First-principles data

La3MgSb5 (P63/mcm), (10-10) surface by r²SCAN → γ$_{surf}$ 0.54 J/m²